When In3PAsSb (space group Cm, monoclinic) is calculated with r2SCAN (remark: doubtful: it includes the strain energy of another functional's geometry), the formation energy is -0.30 eV atom⁻¹.
When CsNaAu2 (space group P4/mmm) is calculated with PBE, the formation energy is -0.25 eV atom⁻¹.
We ran PBE on TmNiAs (space group P6_3/mmc, hexagonal) and found that its formation energy is -1.04 eV atom⁻¹.
When SnReSe4 (space group P-6m2, hexagonal) is calculated with PBE (remark: doubtful: it includes the strain energy of another functional's geometry), the formation energy is 0.02 eV atom⁻¹.
We ran PBE on TbV4Fe8 (space group I4/mmm, tetragonal) and found that its formation energy is -0.12 eV atom⁻¹.
When LiNbS2 (space group P-3m1, trigonal) is calculated with PBE (remark: doubtful: it includes the strain energy of another functional's geometry), the formation energy is -1.12 eV atom⁻¹.
When Ni6BC2 (space group P-62m, hexagonal) is calculated with RPBE (remark: doubtful: it includes the strain energy of another functional's geometry), the formation energy is 0.20 eV atom⁻¹.
When Ba2YNi4O8 (space group Cmmm, orthorhombic) is calculated with PBE, the formation energy is -1.74 eV atom⁻¹.
When ordered CdS0.8Se0.2 (space group I4/mmm, tetragonal) is calculated with PBEsol (remark: doubtful: it includes the strain energy of another functional's geometry), the formation energy is -0.52 eV atom⁻¹.
When BaPd2PGe (space group P4mm) is calculated with rVV10, the formation energy is -0.67 eV atom⁻¹.
When TiPtSSe3 (space group P3m1) is calculated with RPBE (remark: doubtful: it includes the strain energy of another functional's geometry), the formation energy is -0.64 eV atom⁻¹.
When ordered In0.2Ga0.8Sb (space group I-4m2, tetragonal) is calculated with r2SCAN, the formation energy is -0.22 eV atom⁻¹.
We ran SevenNet-l3i5 (machine-learned potential) on VNbN2 (space group P4/mmm, tetragonal) and found that its formation energy is -0.90 eV atom⁻¹.
We ran PBE on In3Ga2AlN6 (space group Cm, monoclinic) (remark: doubtful: it includes the strain energy of another functional's geometry) and found that its formation energy is -0.24 eV atom⁻¹.
We ran PBEsol on TiNbGe4 (space group F222, orthorhombic) and found that its formation energy is -0.48 eV atom⁻¹.
When cubic perovskite KPbBr3 is calculated with revPBE+D3(BJ), the formation energy is -1.42 eV atom⁻¹.
We ran PBEsol on InAgO (space group Cmme) and found that its formation energy is -0.32 eV atom⁻¹.
We ran MACE-MPA-0 (machine-learned potential) on SrCaGaTaO6 (space group I-4, tetragonal) and found that its formation energy is -2.91 eV atom⁻¹.
We ran vdW-DF-C09 on LaIr5 (space group P6/mmm, hexagonal) and found that its formation energy is -0.22 eV atom⁻¹.
We ran LDA on ordered LaAg2In0.5Ga0.5 (space group R-3m, rhombohedral) and found that its formation energy is -0.32 eV atom⁻¹.
When ScPb2TaO6 (space group Imm2, orthorhombic) (Pmm2 order with 100% unlike pairs) is calculated with MACE-MPA-0 (machine-learned potential), the formation energy is -2.53 eV atom⁻¹.
When ordered CdS0.5Se0.5 (space group R-3m, rhombohedral) is calculated with LDA (remark: doubtful: it includes the strain energy of another functional's geometry), the formation energy is -0.57 eV atom⁻¹.
When ordered YSc0.5In0.5N2 (space group P2/m, monoclinic) is calculated with r2SCAN (remark: doubtful: it includes the strain energy of another functional's geometry), the formation energy is -1.51 eV atom⁻¹.
We ran MACE-MPA-0 (machine-learned potential) on KAlZr2O6 (space group Amm2) (started as Cm) and found that its formation energy is -2.92 eV atom⁻¹.
When AgZn (space group P4/mmm, tetragonal) is calculated with PET-OMat-S (machine-learned potential) (remark: doubtful: it relaxed to a cell whose proportions differ from the given one's by over 8%), the formation energy is -0.05 eV atom⁻¹. In experiments on AgZn (β-brass (B2), Pm-3m), the formation enthalpy is -6.27 kJ/mol (298 K).
When Al2GaP2As (space group P3m1, trigonal) is calculated with PET-OMat-S (machine-learned potential), the formation energy is -0.52 eV atom⁻¹.
We ran LDA on Sr2NbSnO6 (space group P4/mmm, tetragonal) and found that its formation energy is -2.88 eV atom⁻¹.
When Ga2STe2 (space group R3m, rhombohedral) is calculated with LDA (remark: doubtful: it includes the strain energy of another functional's geometry), the formation energy is -0.27 eV atom⁻¹.
We ran PBE on HfW2MoO8 (space group P2/m) (remark: doubtful: it includes the strain energy of another functional's geometry) and found that its formation energy is -2.14 eV atom⁻¹.
When Ba3ZnP2S (space group P4/mmm, tetragonal) is calculated with PBE, the formation energy is -1.25 eV atom⁻¹.
When PbSi2N4 (space group Imma, orthorhombic) is calculated with MACE-MPA-0+D3(BJ) (machine-learned potential), the formation energy is -0.19 eV atom⁻¹.
When YLaAl2O6 (space group P-3m1, trigonal) is calculated with PBEsol, the formation energy is -3.25 eV atom⁻¹.